Relaxed structures from a DFT study of B at the coincidence interface of Cu(111) with N-terminated WC-type TaN(0001)

They can include metastable forms and reference structures, such as a clean host or a free molecule. Learned potentials proposed many of the starting structures, and made any amorphous part.

A periodic cell (BCu83N36Ta27), relaxed in r2SCAN with the first 30 atoms held:
147
Lattice="7.5849 4.3791 0 -7.5849 4.3791 0 0 0 23.9352" pbc="T T T"
Ta 0.839 1.458 19.832
Ta -1.682 2.921 19.832
Ta 3.375 2.921 19.832
Ta -4.218 4.385 19.832
Ta 0.839 4.386 19.832
Ta 5.896 4.386 19.832
Ta -1.69 5.837 19.832
Ta 3.367 5.837 19.832
Ta 0.846 7.3 19.832
N -3.373 2.922 20.979
N 1.684 2.921 20.979
N -0.844 7.301 20.979
N -0.844 1.462 21.097
N -5.901 4.381 21.088
N -0.844 4.381 21.088
N 4.212 4.381 21.088
N -3.372 5.841 21.097
N 1.684 5.841 21.097
Cu 0.449 0.778 22.65
Cu -0.899 2.923 22.65
Cu 4.158 2.923 22.65
Cu -4.611 5.063 22.65
Cu 0.446 5.063 22.65
Cu 5.502 5.063 22.65
Cu -2.079 5.157 22.65
Cu 2.977 5.157 22.65
Cu 1.63 7.302 22.65
Cu -3.373 2.922 22.855
Cu 1.684 2.921 22.855
Cu -0.844 7.301 22.855
Cu -2.103 2.17 0.849
Cu -5.901 4.383 0.784
Cu -3.357 4.397 0.85
Cu -0.843 4.38 0.784
Cu 4.21 4.379 0.783
Cu 6.755 4.396 0.849
Cu 0.399 2.197 0.854
Cu 2.954 2.171 0.854
Cu 1.699 4.396 0.853
Cu -2.128 6.575 0.851
Cu 0.426 6.551 0.85
Cu 2.927 6.577 0.851
Cu -0.846 1.462 2.928
Cu 1.682 1.459 2.914
Cu -4.638 3.662 2.901
Cu -2.097 3.65 2.9
Cu 0.421 3.655 2.914
Cu 2.953 3.651 2.913
Cu 5.47 3.655 2.902
Cu -3.369 5.841 2.927
Cu -0.842 5.832 2.901
Cu 1.684 5.846 2.927
Cu 4.207 5.832 2.901
Cu 0.428 8.037 2.9
Cu 0.42 0.741 4.991
Cu -3.368 2.923 4.963
Cu -0.833 2.919 4.989
Cu 1.689 2.923 5.009
Cu 4.213 2.918 4.99
Cu -4.631 5.122 4.989
Cu -2.092 5.106 4.977
Cu 0.432 5.113 4.99
Cu 2.943 5.111 4.989
Cu 5.468 5.107 4.977
Cu -0.839 7.302 4.963
Cu 1.69 7.319 4.977
Cu -2.102 2.187 7.035
Cu -3.358 4.388 7.034
Cu 6.729 4.386 7.037
Cu -2.094 6.557 7.037
Cu 0.438 6.589 7.037
Cu 2.948 6.58 7.035
Cu 0.432 2.192 7.113
Cu 2.956 2.202 7.111
Cu -5.894 4.416 7.052
Cu -0.811 4.369 7.051
Cu 1.685 4.382 7.11
Cu 4.192 4.37 7.051
Cu -0.866 1.447 9.144
Cu 5.439 3.629 9.086
Cu -4.647 3.666 9.076
Cu -2.081 3.666 9.076
Cu -3.333 5.829 9.144
Cu -0.79 5.817 9.085
Cu 4.22 5.823 9.076
Cu 1.691 5.88 9.144
Cu 0.428 8.087 9.086
Cu 1.734 1.503 9.242
Cu 0.442 3.6 9.243
Cu 2.905 3.672 9.238
Cu -3.365 2.924 10.987
Cu -0.838 7.303 10.993
Cu 0.47 0.866 11.209
Cu -0.906 2.914 11.216
B 1.678 2.923 11.228
Cu 4.081 2.894 11.21
Cu 0.52 5.01 11.211
Cu 5.497 5.046 11.192
Cu -4.587 5.056 11.216
Cu -2.051 5.159 11.191
Cu 2.982 5.178 11.216
Cu 1.625 7.324 11.191
N 1.686 2.922 12.659
N -5.896 4.376 12.746
N -0.853 4.385 12.746
N 4.218 4.391 12.745
N -0.854 1.462 12.753
N -3.367 5.835 12.753
N 1.689 5.852 12.753
N -3.373 2.924 12.864
N -0.844 7.302 12.863
Ta 0.839 1.456 14.001
Ta -1.674 2.923 14.007
Ta 3.378 2.923 14.001
Ta -4.22 4.392 14.007
Ta 0.838 4.388 14.001
Ta 5.9 4.379 14.012
Ta -1.685 5.845 14.012
Ta 3.365 5.832 14.007
Ta 0.839 7.303 14.012
N -0.84 1.462 15.494
N -3.372 2.922 15.502
N 1.685 2.922 15.468
N -5.903 4.385 15.493
N -0.839 4.383 15.493
N 4.211 4.378 15.493
N -3.373 5.845 15.494
N 1.682 5.839 15.494
N -0.843 7.301 15.511
Ta 0.843 1.464 16.913
Ta -1.686 2.922 16.919
Ta 3.368 2.922 16.913
Ta -4.215 4.382 16.919
Ta 0.843 4.38 16.913
Ta 5.899 4.381 16.921
Ta -1.686 5.842 16.921
Ta 3.37 5.841 16.919
Ta 0.841 7.301 16.921
N -0.842 1.463 18.34
N -3.372 2.922 18.335
N 1.685 2.922 18.332
N -5.9 4.383 18.339
N -0.843 4.381 18.339
N 4.211 4.381 18.339
N -3.374 5.842 18.34
N 1.684 5.84 18.34
N -0.844 7.301 18.335

A periodic cell (BCu83N36Ta27), relaxed in r2SCAN with the first 30 atoms held:
147
Lattice="7.5849 4.3791 0 -7.5849 4.3791 0 0 0 23.9352" pbc="T T T"
Ta 0.839 1.458 19.832
Ta -1.682 2.921 19.832
Ta 3.375 2.921 19.832
Ta -4.218 4.385 19.832
Ta 0.839 4.386 19.832
Ta 5.896 4.386 19.832
Ta -1.69 5.837 19.832
Ta 3.367 5.837 19.832
Ta 0.846 7.3 19.832
N -3.373 2.922 20.979
N 1.684 2.921 20.979
N -0.844 7.301 20.979
N -0.844 1.462 21.097
N -5.901 4.381 21.088
N -0.844 4.381 21.088
N 4.212 4.381 21.088
N -3.372 5.841 21.097
N 1.684 5.841 21.097
Cu 0.449 0.778 22.65
Cu -0.899 2.923 22.65
Cu 4.158 2.923 22.65
Cu -4.611 5.063 22.65
Cu 0.446 5.063 22.65
Cu 5.502 5.063 22.65
Cu -2.079 5.157 22.65
Cu 2.977 5.157 22.65
Cu 1.63 7.302 22.65
Cu -3.373 2.922 22.855
Cu 1.684 2.921 22.855
Cu -0.844 7.301 22.855
Cu -2.109 2.181 0.837
Cu 0.391 2.208 0.833
Cu 2.948 2.181 0.836
Cu -5.907 4.392 0.77
Cu -3.365 4.408 0.833
Cu -0.852 4.392 0.77
Cu 1.694 4.409 0.833
Cu 4.205 4.392 0.769
Cu 6.75 4.409 0.833
Cu -2.137 6.587 0.834
Cu 0.419 6.559 0.836
Cu 2.92 6.588 0.835
Cu -0.855 1.485 2.893
Cu 1.669 1.478 2.872
Cu -4.652 3.679 2.878
Cu -2.117 3.675 2.873
Cu 0.404 3.679 2.869
Cu 2.944 3.675 2.871
Cu 5.462 3.68 2.872
Cu -3.386 5.865 2.894
Cu -0.862 5.857 2.875
Cu 1.672 5.864 2.895
Cu 4.197 5.859 2.875
Cu 0.416 8.053 2.872
Cu 0.406 0.765 4.934
Cu -3.389 2.954 4.944
Cu -0.863 2.959 4.931
Cu 1.669 2.958 4.93
Cu 4.199 2.96 4.935
Cu -4.653 5.147 4.935
Cu -2.129 5.147 4.938
Cu 0.401 5.145 4.931
Cu 2.933 5.146 4.935
Cu 5.463 5.149 4.933
Cu -0.857 7.336 4.933
Cu 1.669 7.332 4.943
Cu -2.121 2.24 7.008
Cu 0.391 2.239 6.979
Cu 2.937 2.242 6.987
Cu -5.916 4.422 6.976
Cu -3.398 4.434 7.001
Cu -0.871 4.43 6.976
Cu 1.66 4.439 6.992
Cu 4.201 4.439 6.977
Cu 6.724 4.435 6.995
Cu -2.126 6.619 6.993
Cu 0.402 6.608 7.006
Cu 2.924 6.605 7.009
Cu 1.67 1.499 8.996
Cu -4.671 3.713 9.049
Cu 0.36 3.716 9.015
Cu 2.943 3.737 9.011
Cu 5.452 3.712 9.036
Cu 0.416 8.098 9.033
Cu -0.87 1.53 9.1
Cu -2.142 3.732 9.054
Cu -3.41 5.901 9.083
Cu -0.87 5.877 9.055
Cu 1.659 5.902 9.129
Cu 4.201 5.889 9.068
Cu 1.643 3.004 10.871
Cu -3.414 3.002 10.982
Cu -0.852 7.346 10.969
Cu 0.393 0.815 11.079
Cu 4.183 3.011 11.078
Cu -2.178 5.213 11.148
Cu -0.919 2.987 11.179
Cu 0.41 5.139 11.184
Cu 5.488 5.137 11.193
Cu 2.944 5.208 11.191
Cu 1.653 7.4 11.152
B -5.039 5.814 12.426
N -5.803 4.537 12.626
N -3.553 5.835 12.632
N 1.796 2.735 12.749
N -0.858 4.382 12.724
N 4.209 4.383 12.75
N 1.692 5.853 12.734
N -0.839 1.465 12.756
N -0.842 7.3 12.84
N -3.381 2.937 12.853
Ta -1.669 2.93 13.999
Ta 0.853 4.364 13.989
Ta 5.906 4.369 13.999
Ta -1.689 5.834 14.005
Ta 3.356 5.831 14.002
Ta 0.85 7.301 14.007
Ta 0.793 1.445 14.079
Ta 3.411 2.957 14.08
Ta -4.184 4.329 14.075
N -0.85 1.46 15.51
N -3.365 2.911 15.512
N 1.689 2.915 15.509
N -5.9 4.374 15.513
N -0.831 4.387 15.478
N 4.219 4.386 15.51
N -3.365 5.837 15.513
N 1.674 5.833 15.48
N -0.835 7.287 15.491
Ta 0.842 1.458 16.934
Ta -1.684 2.92 16.923
Ta 3.373 2.92 16.934
Ta -4.212 4.378 16.935
Ta 0.844 4.378 16.914
Ta 5.901 4.378 16.924
Ta -1.681 5.837 16.918
Ta 3.371 5.838 16.923
Ta 0.843 7.295 16.919
N -0.845 1.461 18.344
N -3.37 2.917 18.338
N 1.685 2.921 18.34
N -5.9 4.378 18.346
N -0.841 4.38 18.339
N 4.215 4.382 18.343
N -3.369 5.839 18.347
N 1.684 5.838 18.34
N -0.842 7.298 18.335

A periodic cell (BCu84N36Ta27), relaxed in r2SCAN with the first 30 atoms held:
148
Lattice="7.5849 4.3791 0 -7.5849 4.3791 0 0 0 23.9352" pbc="T T T"
Ta 0.839 1.458 19.832
Ta -1.682 2.921 19.832
Ta 3.375 2.921 19.832
Ta -4.218 4.385 19.832
Ta 0.839 4.386 19.832
Ta 5.896 4.386 19.832
Ta -1.69 5.837 19.832
Ta 3.367 5.837 19.832
Ta 0.846 7.3 19.832
N -3.373 2.922 20.979
N 1.684 2.921 20.979
N -0.844 7.301 20.979
N -0.844 1.462 21.097
N -5.901 4.381 21.088
N -0.844 4.381 21.088
N 4.212 4.381 21.088
N -3.372 5.841 21.097
N 1.684 5.841 21.097
Cu 0.449 0.778 22.65
Cu -0.899 2.923 22.65
Cu 4.158 2.923 22.65
Cu -4.611 5.063 22.65
Cu 0.446 5.063 22.65
Cu 5.502 5.063 22.65
Cu -2.079 5.157 22.65
Cu 2.977 5.157 22.65
Cu 1.63 7.302 22.65
Cu -3.373 2.922 22.855
Cu 1.684 2.921 22.855
Cu -0.844 7.301 22.855
Cu -2.091 2.181 0.823
Cu 0.41 2.207 0.823
Cu 2.969 2.18 0.822
Cu -5.888 4.392 0.755
Cu -3.343 4.409 0.821
Cu -0.832 4.391 0.759
Cu 1.713 4.408 0.823
Cu 4.225 4.393 0.758
Cu 6.77 4.411 0.816
Cu -2.118 6.587 0.826
Cu 0.44 6.557 0.821
Cu 2.936 6.587 0.827
Cu 1.71 1.48 2.846
Cu -4.615 3.682 2.848
Cu 0.444 3.676 2.85
Cu 2.985 3.677 2.849
Cu 5.503 3.683 2.844
Cu 0.454 8.052 2.839
Cu -0.821 1.486 2.864
Cu -2.079 3.675 2.852
Cu -3.343 5.866 2.874
Cu -0.82 5.852 2.852
Cu 1.708 5.861 2.876
Cu 4.23 5.859 2.855
Cu 0.461 0.767 4.881
Cu -3.347 2.963 4.904
Cu -0.809 2.954 4.896
Cu 1.734 2.958 4.897
Cu 4.269 2.966 4.898
Cu -2.067 5.142 4.914
Cu 0.459 5.128 4.907
Cu 2.983 5.146 4.918
Cu -4.59 5.153 4.899
Cu 5.51 5.152 4.892
Cu -0.8 7.329 4.888
Cu 1.722 7.335 4.894
Cu 0.478 2.237 6.922
Cu -2.08 2.252 6.933
Cu 3.049 2.261 6.934
Cu -5.839 4.435 6.907
Cu 4.266 4.442 6.948
Cu 6.787 4.431 6.909
Cu 0.48 6.582 6.927
Cu -3.323 4.444 6.977
Cu -0.793 4.404 6.956
Cu 1.739 4.418 6.986
Cu -2.04 6.609 6.963
Cu 2.978 6.62 6.973
Cu -0.82 1.549 8.924
Cu 1.84 1.556 8.897
Cu 0.492 8.046 8.873
Cu -4.593 3.728 9.009
Cu -2.053 3.721 9.028
Cu 0.477 3.678 9.033
Cu 3.04 3.735 9.044
Cu 5.522 3.713 8.97
Cu -0.754 5.834 8.997
Cu 4.256 5.905 9.005
Cu -3.266 5.918 9.092
Cu 1.748 5.869 9.082
Cu 0.559 0.822 10.698
Cu -0.773 7.338 10.84
Cu -3.309 2.987 10.967
Cu 1.761 2.955 10.969
Cu 5.566 5.186 10.99
Cu 1.757 7.341 11.047
Cu -0.802 2.975 11.117
Cu -4.518 5.163 11.114
Cu 4.265 3.005 11.188
Cu 0.533 5.127 11.181
Cu -2.001 5.202 11.159
Cu 3.049 5.2 11.188
B -0.031 8.737 12.486
N -0.773 1.301 12.707
N -6.093 4.377 12.691
N -0.844 4.368 12.724
N -3.388 5.831 12.733
N -3.384 2.909 12.841
N 4.204 4.375 12.765
N 1.676 5.837 12.765
N -0.765 7.446 12.778
N 1.664 2.895 12.855
Ta -1.689 2.912 14.009
Ta 3.375 2.9 14
Ta -4.227 4.377 14.01
Ta 0.817 4.378 14
Ta -1.687 5.846 14
Ta 3.366 5.842 14.005
Ta 0.859 1.501 14.101
Ta 5.832 4.381 14.107
Ta 0.868 7.251 14.103
N -0.854 1.462 15.529
N -3.371 2.928 15.495
N 1.685 2.927 15.52
N -5.901 4.377 15.527
N -0.862 4.38 15.483
N 4.193 4.375 15.52
N -3.369 5.827 15.485
N 1.684 5.825 15.518
N -0.85 7.295 15.525
Ta 0.838 1.46 16.944
Ta -1.692 2.922 16.923
Ta 3.366 2.917 16.926
Ta -4.216 4.378 16.923
Ta 0.837 4.378 16.926
Ta 5.892 4.379 16.944
Ta -1.691 5.836 16.919
Ta 3.366 5.838 16.928
Ta 0.839 7.296 16.943
N -3.375 2.921 18.337
N 1.684 2.922 18.341
N -0.847 4.381 18.341
N 4.207 4.379 18.347
N -3.373 5.839 18.342
N 1.683 5.836 18.347
N -0.848 7.297 18.345
N -0.847 1.463 18.352
N -5.9 4.38 18.35

A periodic cell (BCu84N36Ta27), relaxed in r2SCAN with the first 30 atoms held:
148
Lattice="7.5849 4.3791 0 -7.5849 4.3791 0 0 0 23.9352" pbc="T T T"
Ta 0.839 1.458 19.832
Ta -1.682 2.921 19.832
Ta 3.375 2.921 19.832
Ta -4.218 4.385 19.832
Ta 0.839 4.386 19.832
Ta 5.896 4.386 19.832
Ta -1.69 5.837 19.832
Ta 3.367 5.837 19.832
Ta 0.846 7.3 19.832
N -3.373 2.922 20.979
N 1.684 2.921 20.979
N -0.844 7.301 20.979
N -0.844 1.462 21.097
N -5.901 4.381 21.088
N -0.844 4.381 21.088
N 4.212 4.381 21.088
N -3.372 5.841 21.097
N 1.684 5.841 21.097
Cu 0.449 0.778 22.65
Cu -0.899 2.923 22.65
Cu 4.158 2.923 22.65
Cu -4.611 5.063 22.65
Cu 0.446 5.063 22.65
Cu 5.502 5.063 22.65
Cu -2.079 5.157 22.65
Cu 2.977 5.157 22.65
Cu 1.63 7.302 22.65
Cu -3.373 2.922 22.855
Cu 1.684 2.921 22.855
Cu -0.844 7.301 22.855
Cu -2.101 2.163 0.821
Cu 0.397 2.188 0.815
Cu 2.958 2.162 0.82
Cu -5.9 4.373 0.757
Cu -3.356 4.392 0.823
Cu -0.845 4.374 0.757
Cu 1.703 4.392 0.822
Cu 4.215 4.374 0.758
Cu 6.759 4.39 0.822
Cu 0.429 6.538 0.821
Cu -2.13 6.57 0.825
Cu 2.927 6.569 0.826
Cu 1.683 1.441 2.838
Cu 0.42 3.642 2.837
Cu 2.965 3.642 2.847
Cu -0.846 5.818 2.849
Cu 0.431 8.01 2.848
Cu -0.84 1.45 2.86
Cu -4.638 3.643 2.852
Cu -2.104 3.641 2.851
Cu 5.481 3.644 2.852
Cu -3.371 5.831 2.873
Cu 1.689 5.825 2.875
Cu 4.215 5.824 2.851
Cu 0.426 0.706 4.878
Cu -3.376 2.909 4.908
Cu -0.841 2.907 4.881
Cu 1.698 2.906 4.878
Cu 4.232 2.911 4.906
Cu -4.64 5.099 4.894
Cu -2.113 5.097 4.912
Cu 0.426 5.079 4.891
Cu 2.967 5.098 4.908
Cu 5.49 5.098 4.893
Cu -0.836 7.266 4.905
Cu 1.692 7.271 4.911
Cu -2.102 2.18 6.929
Cu 0.43 2.163 6.897
Cu 2.984 2.19 6.93
Cu -5.902 4.34 6.919
Cu 6.753 4.342 6.923
Cu -0.854 4.356 6.921
Cu 1.717 4.366 6.933
Cu 4.256 4.377 6.945
Cu -3.408 4.384 6.959
Cu -2.101 6.539 6.999
Cu 0.434 6.496 6.951
Cu 2.955 6.546 7.002
Cu -0.834 1.411 8.935
Cu 1.748 1.428 8.877
Cu 0.439 3.644 8.887
Cu -2.172 3.67 8.931
Cu 0.425 7.924 8.924
Cu 5.5 3.619 9.036
Cu 3.032 3.678 8.963
Cu 4.263 5.824 9.035
Cu -4.682 3.628 9.061
Cu -3.37 5.832 9.124
Cu -0.83 5.761 9.051
Cu 1.712 5.786 9.111
Cu 0.563 0.62 10.805
Cu 1.754 2.897 10.777
Cu -0.894 2.979 10.799
Cu -3.339 2.909 10.971
Cu -0.805 7.281 10.965
Cu 5.565 5.069 11.122
Cu 4.2 2.91 11.166
Cu -4.593 5.043 11.214
Cu 0.46 5.04 11.18
Cu -2.063 5.138 11.198
Cu 3.013 5.109 11.163
Cu 1.677 7.231 11.184
B 0.424 2.193 12.114
N 4.23 4.389 12.726
N -3.383 5.841 12.748
N 1.681 5.835 12.749
N -0.728 1.561 12.757
N 1.536 2.851 12.807
N -5.886 4.378 12.792
N -0.855 4.399 12.769
N -0.837 7.324 12.847
N -3.352 2.929 12.855
Ta -1.693 2.95 14.047
Ta 3.353 2.925 14.007
Ta -4.21 4.394 14.012
Ta 0.827 4.406 14.043
Ta 5.902 4.396 14.021
Ta 3.374 5.824 13.993
Ta -1.696 5.866 14.01
Ta 0.838 7.302 14.005
Ta 0.868 1.405 14.173
N -0.851 1.467 15.536
N -3.373 2.925 15.508
N 1.686 2.931 15.53
N -5.888 4.364 15.54
N -0.848 4.395 15.51
N 4.213 4.377 15.485
N 1.684 5.844 15.501
N -3.378 5.856 15.499
N -0.849 7.313 15.508
Ta -1.689 2.926 16.934
Ta 3.37 2.926 16.923
Ta -4.211 4.382 16.931
Ta 0.841 4.386 16.932
Ta 5.895 4.383 16.927
Ta -1.69 5.849 16.924
Ta 3.37 5.843 16.919
Ta 0.841 7.298 16.93
Ta 0.842 1.463 16.962
N -3.373 2.921 18.339
N 1.687 2.928 18.346
N -0.845 4.385 18.346
N 4.211 4.384 18.342
N -3.373 5.844 18.344
N 1.686 5.842 18.344
N -0.845 7.303 18.338
N -0.849 1.463 18.354
N -5.897 4.376 18.351

A periodic cell (BCu84N36Ta27), relaxed in r2SCAN with the first 30 atoms held:
148
Lattice="7.5849 4.3791 0 -7.5849 4.3791 0 0 0 23.9352" pbc="T T T"
Ta 0.839 1.458 19.832
Ta -1.682 2.921 19.832
Ta 3.375 2.921 19.832
Ta -4.218 4.385 19.832
Ta 0.839 4.386 19.832
Ta 5.896 4.386 19.832
Ta -1.69 5.837 19.832
Ta 3.367 5.837 19.832
Ta 0.846 7.3 19.832
N -3.373 2.922 20.979
N 1.684 2.921 20.979
N -0.844 7.301 20.979
N -0.844 1.462 21.097
N -5.901 4.381 21.088
N -0.844 4.381 21.088
N 4.212 4.381 21.088
N -3.372 5.841 21.097
N 1.684 5.841 21.097
Cu 0.449 0.778 22.65
Cu -0.899 2.923 22.65
Cu 4.158 2.923 22.65
Cu -4.611 5.063 22.65
Cu 0.446 5.063 22.65
Cu 5.502 5.063 22.65
Cu -2.079 5.157 22.65
Cu 2.977 5.157 22.65
Cu 1.63 7.302 22.65
Cu -3.373 2.922 22.855
Cu 1.684 2.921 22.855
Cu -0.844 7.301 22.855
Cu -2.1 2.168 0.824
Cu 0.398 2.194 0.82
Cu 2.959 2.167 0.819
Cu -5.898 4.379 0.754
Cu -3.354 4.396 0.822
Cu -0.843 4.379 0.759
Cu 1.702 4.396 0.823
Cu 4.215 4.379 0.759
Cu 6.76 4.397 0.822
Cu 0.429 6.545 0.823
Cu -2.128 6.575 0.824
Cu 2.927 6.573 0.824
Cu 1.687 1.452 2.84
Cu 2.964 3.648 2.845
Cu -4.635 3.652 2.846
Cu 0.42 3.653 2.847
Cu 0.435 8.026 2.844
Cu -0.84 1.462 2.87
Cu -2.1 3.651 2.852
Cu 5.484 3.657 2.852
Cu -3.365 5.841 2.867
Cu -0.841 5.831 2.853
Cu 1.689 5.834 2.875
Cu 4.213 5.831 2.854
Cu 0.431 0.73 4.886
Cu -3.372 2.919 4.903
Cu -0.844 2.925 4.9
Cu 1.694 2.917 4.886
Cu 4.234 2.925 4.896
Cu -4.626 5.11 4.886
Cu -2.102 5.115 4.907
Cu 0.426 5.098 4.907
Cu 2.959 5.096 4.907
Cu 5.489 5.116 4.907
Cu -0.822 7.3 4.901
Cu 1.696 7.289 4.897
Cu 0.417 2.193 6.922
Cu 2.983 2.2 6.917
Cu -5.886 4.363 6.903
Cu 6.763 4.393 6.949
Cu -2.115 2.21 6.959
Cu -3.371 4.389 6.951
Cu -0.855 4.385 6.951
Cu 1.694 4.365 6.962
Cu 4.247 4.384 6.95
Cu 0.448 6.538 6.954
Cu 2.953 6.533 6.957
Cu -2.069 6.586 6.951
Cu 1.718 1.443 8.871
Cu 0.449 7.986 8.945
Cu -0.887 1.504 8.987
Cu -4.643 3.583 8.952
Cu -2.122 3.689 9.048
Cu 0.368 3.654 8.973
Cu 3.015 3.674 8.976
Cu 5.513 3.67 9.037
Cu -0.808 5.822 9.036
Cu 4.237 5.82 9.039
Cu -3.29 5.89 8.974
Cu 1.702 5.786 9.09
Cu 0.38 0.732 10.823
Cu 1.685 2.931 10.788
Cu -4.503 5.071 10.826
Cu -3.375 2.907 10.974
Cu -0.801 7.293 10.968
Cu 1.668 7.267 11.114
Cu -0.887 2.883 11.185
Cu 4.214 2.898 11.153
Cu 0.463 5.043 11.161
Cu -2.055 5.148 11.179
Cu 2.989 5.106 11.167
Cu 5.52 5.064 11.179
B 1.785 1.466 12.153
N -0.84 4.371 12.737
N 4.207 4.38 12.74
N 1.676 5.855 12.733
N -0.867 1.473 12.8
N 1.699 2.765 12.809
N -5.889 4.524 12.754
N -3.36 5.835 12.763
N -0.833 7.318 12.848
N -3.386 2.942 12.854
Ta -1.682 2.935 14.007
Ta 3.399 2.922 14.045
Ta -4.192 4.386 14.049
Ta 0.85 4.367 14.009
Ta 5.896 4.375 14.006
Ta -1.666 5.842 14.007
Ta 3.347 5.834 13.993
Ta 0.848 7.311 14.023
Ta 0.77 1.457 14.17
N -0.869 1.464 15.54
N -3.372 2.924 15.507
N 1.688 2.926 15.53
N -5.898 4.378 15.536
N -0.832 4.384 15.497
N 4.212 4.382 15.5
N -3.362 5.843 15.51
N 1.676 5.839 15.487
N -0.834 7.3 15.508
Ta -1.691 2.925 16.93
Ta 3.372 2.923 16.932
Ta -4.213 4.382 16.934
Ta 0.843 4.383 16.923
Ta 5.894 4.379 16.93
Ta -1.681 5.842 16.923
Ta 3.369 5.842 16.919
Ta 0.842 7.298 16.928
Ta 0.84 1.463 16.961
N -3.374 2.92 18.338
N 1.686 2.927 18.346
N -0.843 4.382 18.343
N 4.211 4.383 18.343
N -3.37 5.841 18.347
N 1.686 5.84 18.343
N -0.844 7.301 18.338
N -0.851 1.463 18.352
N -5.898 4.378 18.352

A periodic cell (BCu84N36Ta27), relaxed in r2SCAN with the first 30 atoms held:
148
Lattice="7.5849 4.3791 0 -7.5849 4.3791 0 0 0 23.9352" pbc="T T T"
Ta 0.839 1.458 19.832
Ta -1.682 2.921 19.832
Ta 3.375 2.921 19.832
Ta -4.218 4.385 19.832
Ta 0.839 4.386 19.832
Ta 5.896 4.386 19.832
Ta -1.69 5.837 19.832
Ta 3.367 5.837 19.832
Ta 0.846 7.3 19.832
N -3.373 2.922 20.979
N 1.684 2.921 20.979
N -0.844 7.301 20.979
N -0.844 1.462 21.097
N -5.901 4.381 21.088
N -0.844 4.381 21.088
N 4.212 4.381 21.088
N -3.372 5.841 21.097
N 1.684 5.841 21.097
Cu 0.449 0.778 22.65
Cu -0.899 2.923 22.65
Cu 4.158 2.923 22.65
Cu -4.611 5.063 22.65
Cu 0.446 5.063 22.65
Cu 5.502 5.063 22.65
Cu -2.079 5.157 22.65
Cu 2.977 5.157 22.65
Cu 1.63 7.302 22.65
Cu -3.373 2.922 22.855
Cu 1.684 2.921 22.855
Cu -0.844 7.301 22.855
Cu -2.139 2.18 0.825
Cu 0.356 2.21 0.814
Cu 2.919 2.18 0.823
Cu -5.939 4.393 0.753
Cu -3.396 4.412 0.813
Cu -0.882 4.395 0.754
Cu 1.664 4.41 0.819
Cu 4.176 4.391 0.756
Cu 6.72 4.41 0.821
Cu -2.165 6.589 0.818
Cu 0.39 6.559 0.827
Cu 2.888 6.586 0.816
Cu 1.602 1.482 2.838
Cu -4.714 3.679 2.834
Cu -2.18 3.68 2.833
Cu 0.341 3.686 2.839
Cu 2.884 3.671 2.843
Cu 5.406 3.681 2.848
Cu 4.138 5.853 2.847
Cu 0.356 8.056 2.846
Cu -0.92 1.488 2.869
Cu -3.442 5.866 2.858
Cu -0.916 5.862 2.853
Cu 1.615 5.862 2.87
Cu 0.305 0.772 4.891
Cu -3.483 2.951 4.876
Cu -0.97 2.975 4.877
Cu 1.568 2.962 4.881
Cu 4.116 2.955 4.888
Cu -4.747 5.148 4.868
Cu 2.845 5.126 4.897
Cu 5.373 5.143 4.911
Cu -2.211 5.153 4.885
Cu 0.32 5.151 4.911
Cu -0.935 7.344 4.905
Cu 1.581 7.333 4.891
Cu -2.261 2.239 6.944
Cu 2.807 2.246 6.899
Cu 0.224 2.27 6.894
Cu -6.046 4.435 6.896
Cu -3.51 4.434 6.897
Cu 4.083 4.402 6.948
Cu -0.983 4.451 6.936
Cu -2.223 6.626 6.931
Cu 2.809 6.571 6.911
Cu 1.54 4.422 6.977
Cu 6.61 4.441 6.987
Cu 0.306 6.629 6.981
Cu 1.416 1.589 8.836
Cu -4.809 3.627 8.846
Cu -3.533 5.933 8.918
Cu -2.266 3.741 8.951
Cu 0.212 3.727 9.023
Cu 2.779 3.706 9.015
Cu 5.317 3.689 9.028
Cu 4.045 5.83 8.982
Cu -0.987 5.908 9.009
Cu 0.294 8.132 9.043
Cu -1.071 1.547 9.061
Cu 1.509 5.884 9.087
Cu -5.004 5.145 10.633
Cu -3.552 2.951 10.834
Cu 1.5 2.956 10.952
Cu -2.349 5.242 10.986
Cu -1.012 7.346 10.977
Cu 0.154 0.857 11.073
Cu 3.972 2.986 11.104
Cu 5.27 5.129 11.145
Cu 2.757 5.202 11.133
Cu -1.085 3.008 11.155
Cu 0.226 5.103 11.157
Cu 1.458 7.334 11.154
B -4.117 4.372 12.212
N -0.811 1.465 12.742
N 4.222 4.342 12.733
N -0.849 4.364 12.743
N 1.708 5.873 12.737
N 1.731 2.886 12.824
N -3.44 3.086 12.83
N -5.648 4.378 12.753
N -3.412 5.648 12.788
N -0.805 7.279 12.842
Ta 0.872 1.449 13.994
Ta -1.663 2.914 14.008
Ta 3.392 2.907 14.011
Ta 0.867 4.372 13.984
Ta 5.917 4.382 13.99
Ta -1.662 5.825 14.006
Ta 3.391 5.833 13.996
Ta 0.876 7.298 14.009
Ta -4.194 4.374 14.29
N -0.826 1.459 15.49
N 1.703 2.913 15.492
N -0.828 4.374 15.487
N 4.224 4.377 15.488
N 1.704 5.837 15.485
N -0.824 7.294 15.497
N -3.342 2.888 15.554
N -5.91 4.376 15.556
N -3.341 5.859 15.561
Ta 0.848 1.462 16.926
Ta -1.669 2.914 16.928
Ta 3.381 2.924 16.929
Ta 0.854 4.377 16.911
Ta 5.911 4.377 16.913
Ta -1.668 5.84 16.93
Ta 3.382 5.83 16.926
Ta 0.848 7.293 16.929
Ta -4.203 4.377 16.999
N -0.837 1.458 18.342
N 1.69 2.921 18.336
N -0.835 4.379 18.342
N 4.221 4.379 18.341
N 1.69 5.837 18.342
N -0.837 7.3 18.337
N -3.359 2.907 18.352
N -5.906 4.379 18.357
N -3.359 5.849 18.359
